We ran DFT-r2SCAN on FeNi6Pt (Fm-3m) and found that its density of states within about 0.2 eV of the Fermi level is 0.690 states/eV per atom, its spin polarisation near the Fermi level is -58.29 % and its largest spin moment on one atom is 3.222 μB. When TaNbV2O10 (P4) (+3.38% shear strain between [100] and [001]) is calculated with DFT-PBEsol (remark: doubtful), the mean electron mass is 0.94 electron masses. When antiperovskite lithium oxychloride is calculated with DFT-PBEsol, the static permittivity is 15.2. When Co3GeSi2Ti3 (P-62m) (+0.8% isotropic strain within the (0001) plane) is calculated with DFT-PBE, the density of states within about 0.2 eV of the Fermi level is 0.812 states/eV per atom, the energy relative to the unstrained cell is 1.183 meV/atom and the mean in-plane stress, positive in tension is 2.102 GPa. When BrINa2O6 (Cm) is calculated with DFT-PBE, the computed smallest direct gap is 3.951 eV. When AlCu (P-6m2) (+1.6% biaxial strain in the (0001) plane) is calculated with EAM (force field) (remark: doubtful: it relaxed to a cell whose proportions differ from the given one's by over 8%), the lowest optical phonon at the zone centre (negative if imaginary) is 126.4 cm⁻¹. When Se4TaV (Cmmm) is calculated with PET-OMat-S (machine-learned potential), the volume is 22.7 Å³ per atom. We ran DFT-PBEsol on MoCo2 (Fd-3m) and found that its density of states within about 0.2 eV of the Fermi level is 1.683 states/eV per atom, its spin polarisation near the Fermi level is -18.81 % and its largest spin moment on one atom is 0.555 μB.